{"formula": "surface-hydroxylated α-Al2O3(0001) with bridge-bonded OH at an areal density of 15.3 nm⁻²", "case": "band of the symmetric Si-C stretch of CH3 bonded to Si (one mode per cell) at the reacting site after the step O-H* + SiMe3(NMe2) → O-SiMe3* + HNMe2, in-plane cell area of 1.4 nm²", "xc": "r²SCAN+rVV10", "remark": "the product may have lower forms", "contribution of the assigned motion to the band [%]": 55}
{"formula": "alpha-cristobalite SiO2 (101) surface carrying 4.9 × 10¹⁴ single silanols/cm²", "case": "band of the rock of CH3 bonded to Si (mixed with the antisymmetric Si-C stretch of CH3 bonded to Si; the 2nd highest in wavenumber of 3 such; 2 modes per cell) at the reacting site before the step O-SiMe3* + HfCl4 → O-HfCl3* + SiMe3Cl (earlier: SiMe3(NMe2) binds at O-H and loses NMe2 as HNMe2), in-plane cell area of 1.6 nm²", "xc": "r²SCAN+rVV10", "contribution of the assigned motion to the band [%]": 58}
{"formula": "amorphous InGaZnO4 surface carrying 6.9 × 10¹⁴ OH/cm²", "case": "band of the skeletal bend at C bonded to three C and N (mixed with the rock of CH3 bonded to C; the 2nd highest in wavenumber of 3 such; one mode per cell) at the reacting site before the step O-H* + O-SiH2(NHtBu)* → (O)2SiH2* + tBuNH2 (earlier: SiH2(NHtBu)2 binds at O-H and loses NHtBu as tBuNH2), in-plane cell area of 1.2 nm²", "xc": "r²SCAN+rVV10", "remark": "one small patch, and a learned potential made the glass", "contribution of the assigned motion to the band [%]": 46}
{"formula": "(10-10) face of AlN whose topmost Al atoms each carry one NH2 and whose topmost N atoms each carry one H", "case": "band of the symmetric Si-C stretch of CH3 bonded to Si (mixed with the Al-N stretch of NH bonded to Al and Si; Si-N stretch of NH bonded to Al and Si; the lower in wavenumber of 2 such; one mode per cell) at the reacting site after the step N-H* + SiMe3(NMe2) → N-SiMe3* + HNMe2, in-plane cell area of 0.9 nm²", "xc": "r²SCAN+rVV10", "remark": "the product may have lower forms; less sure, as it couples to atoms that were held", "contribution of the assigned motion to the band [%]": 23}
{"formula": "Si(100)-(2×1), with one NH2 and one H on each dimer, and every NH2 on the same side of the row", "case": "band of the wag of NH2 bonded to Si (the higher in wavenumber of 2 such; one mode per cell) at the reacting site after the step N-H* + MoO2Cl2 → N-MoO2Cl* + HCl, 1.2 nm² cell", "xc": "r²SCAN+rVV10", "remark": "the product may have lower forms", "contribution of the assigned motion to the band [%]": 74}
{"formula": "clean Ir(111) surface", "case": "band of the bend of CH bonded to two C and Ir (mixed with the C-C stretch of CH bonded to two C and Ir; the 4th highest in wavenumber of 5 such; 4 modes per cell) at the reacting site after the step RuCp2 → Ru(C5H5)* + C5H5*, in-plane cell area of 1.0 nm²", "xc": "r²SCAN+rVV10", "remark": "the product may have lower forms", "contribution of the assigned motion to the band [%]": 66}
{"formula": "hydroxylated monoclinic HfO2(-111), with 2.3 terminal OH and 2.3 bridging OH per nm²", "case": "band of the antisymmetric Hf-O stretch of O bonded to two Hf (mixed with the antisymmetric Hf-O stretch of O bonded to three Hf; one mode per cell) at the reacting site after the step O-H* + O-HfCl3* → (O)2HfCl2* + HCl (earlier: HfCl4 binds at O-H and loses Cl as HCl), 1.3 nm² cell", "xc": "r²SCAN+rVV10", "remark": "the product may have lower forms", "contribution of the assigned motion to the band [%]": 68}
{"formula": "Ru(0001), with a quarter layer of O in hcp hollows (2×2)", "case": "band of the rock of CH3 bonded to N (mixed with the antisymmetric deformation of CH3 bonded to N; the highest in wavenumber of 3 such; 4 modes per cell) at the reacting site after the step Hf(NMe2)4 → Hf(NMe2)3* + NMe2*, 1.0 nm² cell", "xc": "r²SCAN+rVV10", "remark": "the product may have lower forms", "contribution of the assigned motion to the band [%]": 73}
{"formula": "Mo(110), with half a layer of O in threefold hollows (2×1)", "case": "band of the bend of OH bonded to three Mo (mixed with the Mo-O stretch of OH bonded to three Mo; the lower in wavenumber of 2 such; one mode per cell) at the reacting site after the step H2O → OH* + H* (H2O dissociates at a bond to H), 1.1 nm² cell", "xc": "r²SCAN+rVV10", "remark": "the product may have lower forms", "contribution of the assigned motion to the band [%]": 74}
{"formula": "β-phase Si3N4 (0001) surface with areal densities of 6.0 NH2/nm² and 6.0 NH/nm²", "case": "band of the scissor of NH2 bonded to Si (mixed with the scissor of NH2 bonded to Hf and Si; one mode per cell) at the reacting site after the step N-H* + N-HfCl3* → (N)2HfCl2* + HCl (earlier: HfCl4 binds at N-H and loses Cl as HCl), in-plane cell area of 1.5 nm²", "xc": "r²SCAN+rVV10", "remark": "the product may have lower forms", "contribution of the assigned motion to the band [%]": 66}